Calculations on β-NiAl (at a pressure of 2.5 GPa) with r2SCAN meta-GGA yield an a-axis lattice constant of 2.849 angstrom, a mass density of 6.155 g/cm^3, a mean distance to the closest neighbouring atom of 2.467 angstrom, a shortest Ni nearest-neighbour distance of 2.467 angstrom, a distance from Ni to its farthest first-shell neighbor of 2.467 angstrom and a ΔV/V0 of -1.363 %. As measured, NiAl (B2, Pm-3m) at ambient pressure has a = 2.882 Å. As measured, NiAl (Pm-3m) at ambient pressure has a density of 5850 kg/m³.

Calculations on Cd6 Se5 Te1 (space group Cm, no. 8) with MACE-MPA-0 (machine-learned potential) yield a softest optical mode frequency at q = 0 (negative if unstable) of 28.61 1/cm.

With DFT (PBE), we obtain for rocksalt HgS a density of electronic states g(E) within roughly 0.2 eV on either side of the Fermi level of 0.474 states/eV per atom, a Fermi velocity averaged over the Fermi surface of 5.171 10⁵ m/s, an arithmetic mean of the Voigt and Reuss shear moduli of 15.72 GPa, a Young's modulus (Voigt–Reuss–Hill average) of 43.74 GPa, an elastic stiffness coefficient c11 of 78.76 GPa and an elastic stiffness coefficient c12 of 60.84 GPa.

Calculations on Na2 O2 Pt1 (space group Immm, no. 71) (+0.5% [001] uniaxial strain) with r2SCAN meta-GGA (remark: without LO-TO splitting) yield a highest phonon wavenumber at q = 0 (without LO–TO splitting) of 556 1/cm.

Calculations on O1 Sn1 (space group Cmce, no. 64) with r2SCAN+rVV10 yield a conduction-band effective mass of 0.30 m0.

With r2SCAN+rVV10, we obtain for O6 Pb2 Ta1 Ti1 (space group P4/mmm, no. 123) (remark: doubtful: it includes the strain energy of another functional's geometry) a formation energy of -2.53 eV/atom.

Calculations on Mo1 Nb1 S3 Se1 (space group P3m1, no. 156) ((10-10) biaxial strain, ε = -2.4%) with rev-vdW-DF2 yield a unit cell dimension c of 12.03 angstrom, a mass density of 5.479 g/cm^3, a mean distance to the closest neighbouring atom of 2.449 angstrom, a shortest Se nearest-neighbour distance of 2.529 angstrom, a distance from Se to its farthest first-shell neighbor of 2.550 angstrom and a relative change in the (10-10) interplanar spacing of 0.857 %.

With HSE03, we obtain for monoclinic Li2SO4 a calculated lowest direct bandgap of 7.892 eV.